Calculated properties

| formula | space group | system | method | remark | result |
|---|---|---|---|---|---|
| cubic strontium titanate | - | interstitial Na atom, best-case growth conditions for incorporation, μ_Na = 0 eV with the elemental standard state as zero | r2SCAN with HSE06 band edges | a lower state may be missing; not checked against measurements | ΔEf(q = +1) with the Fermi energy at the VBM -0.06 eV; defect formation energy at mid-gap 1.61 eV |
| CuAu-I Ga0.5Al0.5As | - | Y substitutional on Ga, ordered phase of the alloy, optimal growth conditions for incorporation, chemical potentials of -3.64 eV (Y) and -0.9 eV (Ga) relative to their elemental references | r2SCAN with HSE06 band edges | the defect may not keep this charge in a larger cell; not checked against measurements | ΔEf(q = -1) with the Fermi energy at the VBM 4.57 eV |
| alpha-quartz silica | P3221, #154 | Sn substitutional on Si, under the most favourable growth conditions for the dopant, Δμ_Sn = 0 eV and Δμ_Si = -3.45 eV relative to the elemental phases | r2SCAN with HSE06 band edges | not converged with the cell's size; not checked against measurements | ΔEf(q = 0) with the Fermi energy at the VBM 1.62 eV; ΔEf(q = -1) with the Fermi energy at the VBM 7.73 eV; ΔEf(q = -2) with the Fermi energy at the VBM 13.99 eV; defect formation energy at mid-gap 1.62 eV |
| HfSiO4 | I41/amd | In on Si's site, in the growth that favours it most, with chemical potentials relative to the elements of -2.98 eV for In and -7.1 eV for Si | r2SCAN with HSE06 band edges | not converged with the cell's size; an unsure finite-size correction; not checked against measurements | ΔEf(q = +3) with the Fermi energy at the VBM 2.13 eV |
| GeSi3 | P-4m2 | Te on Ge's site, an ordered alloy, in the growth that favours it most, with chemical potentials relative to the elements of -0.21 eV for Te and 0 eV for Ge | r2SCAN with HSE06 band edges | not converged with the cell's size; not checked against measurements | ΔEf(q = 0) with the Fermi energy at the VBM 2.50 eV |
| 1T-hafnium disulfide | P-3m1, #164 | interstitial C atom, best-case growth conditions for incorporation, μ_C = 0 eV with the elemental standard state as zero | r2SCAN+rVV10 with HSE06 band edges | a lower state may be missing; not checked against measurements | ΔEf(q = +4) with the Fermi energy at the VBM 1.73 eV; ΔEf(q = +3) with the Fermi energy at the VBM 2.22 eV; ΔEf(q = +2) with the Fermi energy at the VBM 2.61 eV; ΔEf(q = +1) with the Fermi energy at the VBM 3.22 eV; ΔEf(q = 0) with the Fermi energy at the VBM 3.91 eV; ΔEf(q = -1) with the Fermi energy at the VBM 4.87 eV |
| 2H-MoS2 | P63/mmc | Na on Mo's site, in the growth that favours it most, with chemical potentials relative to the elements of -1.89 eV for Na and -2.72 eV for Mo | r2SCAN+rVV10 with HSE06 band edges | a lower state may be missing; an unsure finite-size correction; not checked against measurements | ΔEf(q = -3) with the Fermi energy at the VBM 7.33 eV |
| indium phosphide | - | Ba substitutional on In, under the most favourable growth conditions for the dopant, Δμ_Ba = -2.44 eV and Δμ_In = -0.39 eV relative to the elemental phases | r2SCAN+rVV10 with HSE06 band edges | not converged with the cell's size; not checked against measurements | ΔEf(q = +1) with the Fermi energy at the VBM 2.51 eV; ΔEf(q = 0) with the Fermi energy at the VBM 2.96 eV; ΔEf(q = -1) with the Fermi energy at the VBM 3.68 eV; defect formation energy at mid-gap 2.96 eV |
| rhombohedral barium titanate | R3m, #160 | H substitutional on O, under the most favourable growth conditions for the dopant, Δμ_H = -0.71 eV and Δμ_O = -5.41 eV relative to the elemental phases | r2SCAN with HSE06 band edges | not checked against measurements | ΔEf(q = +1) with the Fermi energy at the VBM -3.72 eV; defect formation energy at mid-gap -1.74 eV |
| cubic Sc2O3 | Ia-3 | Cr on Sc's site, on the 8a site with 6 O neighbours at a mean 2.12 Å, in the growth that favours it most, with chemical potentials relative to the elements of -4.54 eV for Cr and -8.01 eV for Sc | r2SCAN with HSE06 band edges | not checked against measurements | ΔEf(q = +3) with the Fermi energy at the VBM -2.91 eV; ΔEf(q = +2) with the Fermi energy at the VBM -2.43 eV; ΔEf(q = +1) with the Fermi energy at the VBM -1.45 eV; ΔEf(q = 0) with the Fermi energy at the VBM 0.29 eV; ΔEf(q = -1) with the Fermi energy at the VBM 5.26 eV; defect formation energy at mid-gap 0.29 eV |
| monoclinic zirconia | - | interstitial Cr atom, best-case growth conditions for incorporation, μ_Cr = 0 eV with the elemental standard state as zero | r2SCAN with HSE06 band edges | a lower state may be missing; an unsure finite-size correction; not checked against measurements | ΔEf(q = +5) with the Fermi energy at the VBM -8.48 eV; ΔEf(q = +4) with the Fermi energy at the VBM -8.07 eV; ΔEf(q = +3) with the Fermi energy at the VBM -6.95 eV |
| tungstenite (tungsten disulfide) | P63/mmc, #194 | interstitial As atom, best-case growth conditions for incorporation, μ_As = 0 eV with the elemental standard state as zero | r2SCAN+rVV10 with HSE06 band edges | a lower state may be missing; not checked against measurements | ΔEf(q = +3) with the Fermi energy at the VBM 4.21 eV; ΔEf(q = +2) with the Fermi energy at the VBM 4.10 eV; ΔEf(q = +1) with the Fermi energy at the VBM 4.43 eV; ΔEf(q = 0) with the Fermi energy at the VBM 5.13 eV; ΔEf(q = -1) with the Fermi energy at the VBM 5.57 eV; ΔEf(q = -2) with the Fermi energy at the VBM 7.96 eV |
| 2H-MoSe2 | P63/mmc | interstitial P, in the growth that favours it most, with chemical potentials relative to the elements of -0.01 eV for P | r2SCAN+rVV10 with HSE06 band edges | a lower state may be missing; not checked against measurements | ΔEf(q = -1) with the Fermi energy at the VBM 3.17 eV; defect formation energy at mid-gap 2.47 eV |
| paratellurite (tellurium dioxide) | - | Cl substitutional on O, under the most favourable growth conditions for the dopant, Δμ_Cl = -1.2 eV and Δμ_O = -1.58 eV relative to the elemental phases | r2SCAN with HSE06 band edges | not checked against measurements | ΔEf(q = +1) with the Fermi energy at the VBM -0.71 eV; ΔEf(q = 0) with the Fermi energy at the VBM 2.62 eV; ΔEf(q = -1) with the Fermi energy at the VBM 5.32 eV; defect formation energy at mid-gap 1.37 eV |
| zinc-blende AlP | F-43m | Si on P's site, in the growth that favours it most, with chemical potentials relative to the elements of 0 eV for Si and -1.49 eV for P | r2SCAN with HSE06 band edges | not checked against measurements | ΔEf(q = +1) with the Fermi energy at the VBM 1.30 eV; ΔEf(q = -1) with the Fermi energy at the VBM 2.48 eV; defect formation energy at mid-gap 1.34 eV |
| zinc oxide | - | interstitial Mn atom, best-case growth conditions for incorporation, μ_Mn = -0.68 eV with the elemental standard state as zero | r2SCAN with HSE06 band edges | a lower state may be missing; not checked against measurements | ΔEf(q = +2) with the Fermi energy at the VBM -1.85 eV; defect formation energy at mid-gap 0.70 eV |
| rutile SnO2 | P42/mnm | Pb on Sn's site, in the growth that favours it most, with chemical potentials relative to the elements of -1.48 eV for Pb and -3.41 eV for Sn | r2SCAN with HSE06 band edges | not checked against measurements | ΔEf(q = 0) with the Fermi energy at the VBM 0.98 eV; defect formation energy at mid-gap 0.98 eV |
| cubic dysprosium oxide | - | B substitutional on O, μ_B − μ_B(elemental) = 0 eV, μ_O − μ_O(elemental) = 0 eV | r2SCAN with HSE06 band edges | an unsure finite-size correction; the guest's 4f shell is frozen; not checked against measurements | ΔEf(q = +5) with the Fermi energy at the VBM -7.52 eV; ΔEf(q = +4) with the Fermi energy at the VBM -5.06 eV |
| GeAsSe | Pnna, #52 | interstitial Ru atom, best-case growth conditions for incorporation, μ_Ru = -1.15 eV with the elemental standard state as zero | r2SCAN+rVV10 with HSE06 band edges | a lower state may be missing; the guest may have taken a host atom's site; not checked against measurements | ΔEf(q = -2) with the Fermi energy at the VBM 6.58 eV |
| diamond-cubic Ge | Fd-3m | Br on Ge's site, in the growth that favours it most, with chemical potentials relative to the elements of -1.08 eV for Br and 0 eV for Ge | r2SCAN with HSE06 band edges | an unsure finite-size correction; not converged with the cell's size; not checked against measurements | ΔEf(q = -1) with the Fermi energy at the VBM 4.58 eV |
| disilicon dinitride oxide | Cmc21, #36 | Co substitutional on Si, under the most favourable growth conditions for the dopant, Δμ_Co = 0 eV and Δμ_Si = -1.69 eV relative to the elemental phases | r2SCAN with HSE06 band edges | the defect may not keep this charge in a larger cell; not checked against measurements | ΔEf(q = +2) with the Fermi energy at the VBM 4.69 eV |
| B-tantalum pentoxide | - | Y substitutional on Ta, under the most favourable growth conditions for the dopant, Δμ_Y = -9.06 eV and Δμ_Ta = -8.07 eV relative to the elemental phases | r2SCAN with HSE06 band edges + a polaron self-interaction correction | not checked against measurements | ΔEf(q = -1) with the Fermi energy at the VBM 5.70 eV |
| zinc-blende cadmium sulfide | - | Si substitutional on S, under the most favourable growth conditions for the dopant, Δμ_Si = 0 eV and Δμ_S = -1.61 eV relative to the elemental phases | r2SCAN with HSE06 band edges | not checked against measurements | ΔEf(q = +3) with the Fermi energy at the VBM 0.03 eV; ΔEf(q = +2) with the Fermi energy at the VBM 0.47 eV; ΔEf(q = +1) with the Fermi energy at the VBM 1.71 eV; ΔEf(q = 0) with the Fermi energy at the VBM 2.84 eV; ΔEf(q = -1) with the Fermi energy at the VBM 4.40 eV; ΔEf(q = -2) with the Fermi energy at the VBM 6.82 eV |
| zinc-blende Ge0.5Si0.5 | F-43m, #216 | Zn substitutional on Si, under the most favourable growth conditions for the dopant, Δμ_Zn = 0 eV and Δμ_Si = 0 eV relative to the elemental phases | r2SCAN with HSE06 band edges | not checked against measurements | ΔEf(q = 0) with the Fermi energy at the VBM 1.60 eV; ΔEf(q = -1) with the Fermi energy at the VBM 1.83 eV; ΔEf(q = -2) with the Fermi energy at the VBM 2.30 eV; defect formation energy at mid-gap 1.21 eV |